Compound  Case  Theory  Remark  κL (300 K, boundary MFP 20 nm) [W m⁻¹ K⁻¹]  κL (300 K, boundary MFP 100 nm) [W m⁻¹ K⁻¹]  κL (300 K, boundary MFP 1000 nm) [W m⁻¹ K⁻¹]
4H-silicon carbide  point defect Cr_i, 4H polytype, charge +1, 1 unpaired electron, no free-carrier scattering, 1e20 defects/cm³, averaged over directions  r2SCAN + T-matrix and Boltzmann transport  this method missed its lab check on dopants that give free carriers; the defect's scattering is probably a little low; leaves out scattering by the defect's spin or reorientation  24.0  52.5  107